Computed values

compound & symmetry & theory & formation energy from the elements [eV per atom] \\
\hline
monoclinic MnPd4Au & C2/m, #12 & r²SCAN & -0.3 \\
tetragonal Th2ScNi2 & P4/mbm, #127 & r²SCAN & -0.4 \\
rhombohedral Rb3Co2Br8 & R-3m, #166 & r²SCAN+U+rVV10 & -1.2 \\
monoclinic Dy3ONS2 & C2/m, #12 & r²SCAN & -2.7 \\
trigonal TlSrPuCl6 & P-31c, #163 & r²SCAN+U & -2.3 \\
tetragonal Zr3Ni4Sb2As2 & I-42m, #121 & r²SCAN & -0.7 \\
monoclinic BaCrN3 & P21/m, #11 & r²SCAN & -0.8 \\
orthorhombic Zn4Ga9Al11 & Cmmm, #65 & r²SCAN & 0.1 \\
monoclinic Cs2Tl3InBr6 & C2/m, #12 & r²SCAN+rVV10 & -1.2 \\
orthorhombic HfCrSi & Pnma, #62 & r²SCAN & -0.6 \\
tetragonal Y2MgRh4As3 & P-4m2, #115 & r²SCAN & -1.0 \\
LaScNpO6 & P-31c & r²SCAN & -3.5 \\
trigonal Cm2SiCl2 & P-3m1, #164 & r²SCAN+rVV10 & -1.7 \\
tetragonal La2Pt4GaAl3 & P-4m2, #115 & r²SCAN & -1.2 \\
HfTaMo4 & Cmmm & r²SCAN & -0.1 \\
monoclinic CsFePuCl6 & C2, #5 & r²SCAN+U+rVV10 & -2.0 \\